O4 Sn1 Ti1 (No. 65), spin-unpolarized; r2SCAN+U+rVV10; formation enthalpy: -2.6 eV atom⁻¹
Be8 Ca1 Cd7 P32 Sn16 (110) (No. 81); r2SCAN meta-GGA; surface formation energy: 0.8 J m-2